Calculations on Si substituting for Ga (SiGa) in GaAl₃P₂As₂ (space group Pm) (1 in 4) with LDA (remark: doubtful) yield a M_tot per cell of 0.155 μ_B and a largest local magnetic moment (spin contribution) of 0.046 μ_B.